Computed values

Crystal, Case, Theory, Remark, net growth per cycle of nickel at a deposition temperature of 100 °C [atoms/nm²], net growth per cycle of silicon at a deposition temperature of 100 °C [atoms/nm²]
"thermal ALD of NiSi2 on Si-terminated NiSi2(111) from Ni(CH2CHCH2)2, then Si2Cl6, then H2", "doses: 10 Pa for 2 s then 100 Pa for 10 s then 100 Pa for 10 s, with 5 s purges", a mean-field microkinetic model on optB88-vdW//rev-vdW-DF2 (worse than guessing on published processes), "this model missed its lab check; growth from the precursor alone may be false; the model has no sink for the precursor's carbon, so any that stays limits growth; saturation is unsure, as dense layers rebuild the surface; no growth of NiSi2; that may be false, as this functional puts deposition too far uphill", 0.00, 0.00